Ru2AlGa [P4/mmm]; DFT (PBEsol); N(E) within ~0.4 eV of EF: 0.795 states/eV per atom; Hill shear modulus: 110.3 GPa; Hill-averaged Young's modulus: 284.5 GPa; highest Gamma-point phonon wavenumber of the calculated cell: 351.2 cm⁻¹; mixing enthalpy with respect to Pm3̄m RuAl and Pm3̄m RuGa: -6.277 meV/atom; polycrystalline Poisson's ratio ν (Hill average): 0.290
KSrI₃ [Cmcm, orthorhombic], at 4 GPa; DFT (PBEsol) (remark: without LO-TO splitting); highest phonon wavenumber at q = 0 (without LO–TO splitting): 176 cm⁻¹